DFT results

Calculations on a surface Hf atom (bonded to 6 O, and to O of the adsorbate; 1.6 Å below the adsorbate-free surface's top heavy atom; one of 2 alike) beside the adsorbed product of the step O-H* + Ti(OiPr)4 → O-Ti(OiPr)3* + iPrOH on hydroxylated monoclinic HfO2(-111), with 2.3 terminal OH and 2.3 bridging OH per nm² (coverage 0.76 per nm²) with PBEsol ΔSCF on r²SCAN+rVV10 geometries (remark: its lab check passed, but had no case like this; the product may have lower forms; less sure for a transition metal in a compound) yield a hafnium 4f7/2 core-electron binding energy shift (ΔCEBE) from the same level in the substrate of 0.09 eV.

With r²SCAN ΔSCF on r²SCAN+rVV10 geometries, we obtain for a Hf atom (in Cl2H2HfN; bonded to N and 2 Cl, and to 2 O of the surface) of the adsorbed product of the step O-HfCl3* + NH3 → O-HfCl2(NH2)* + HCl (earlier: HfCl4 binds at O-H and loses Cl as HCl) on low-cristobalite SiO₂ (101) facet terminated by single silanols at 4.9/nm² (at a coverage of 0.61/nm²) (remark: not checked against measurements; the product may have lower forms; less sure for a transition metal in a compound) a XPS chemical shift of Hf 4f7/2 vs. Hf bonded to 4 Cl in HfCl₄(g) of -1.29 eV, an initial-state Hf 4f7/2 chemical shift referenced to Hf bonded to 4 Cl atoms in the free HfCl₄ molecule of -0.79 eV and a final-state relaxation contribution to the Hf 4f7/2 chemical shift from hafnium bonded to 4 chlorine atoms in the free HfCl₄ molecule of -0.50 eV.